First-principles data

Mn2Cu3 (I4/mmm), +0.5% uniaxial strain along [100] by PBEsol => DOS within ~0.2 eV of E_F 0.629 states/eV per atom, spin polarization near the Fermi level -42.12 %, largest atomic spin magnetic moment 3.452 Bohr magnetons, energy relative to the unstrained structure 0.005 meV/atom, axial stress under uniaxial loading (tensile positive) -0.015 GPa
ordered Sn0.5Si4.5C (P3) by PBE => cell length a 6.328 Å, unit cell dimension c 6.051 Å, mass density 3.130 g/cc, mean NN distance 2.020 Å, shortest Si–X distance (X in the first shell) 1.906 Å, longest Si bond length in the first coordination shell 2.399 Å
BaSrIn2O5 (Cc), +1.5% uniaxial strain along [100], other dimensions held by PBE => energy relative to the unstrained structure 1.507 meV/atom, axial stress under uniaxial loading (tensile positive) 1.903 GPa
Ba2PbSnO6 (Fm-3m) by PBE (remark: doubtful) => v_L (polycrystal) 5.333 km s⁻¹, v_t (polycrystal) 3.139 km s⁻¹, Debye characteristic temperature from elastic data 414.6 K
Y3LuO6 (R3), (0001) in-plane biaxial strain of +3.6% by HSE06@PBE => calculated min. direct gap 5.494 eV
ordered Hf0.25Zr0.75O2 (P-4m2), shear strain of +4.5% between the [001] and [110] directions by PBE0@PBE => calculated min. direct gap 6.915 eV
HfW2VO8 (P2/m) by PBEsol => formation energy -2.36 eV/atom
ZrTaSi2 (Pmmm) by PET-OMAD-S (machine-learned potential) (remark: without LO-TO splitting) => highest phonon wavenumber at q = 0 (without LO–TO splitting) 402 cm⁻¹